Cl6Mo (P-31m) | evGW0@r²SCAN | theoretical bandgap 2.93 eV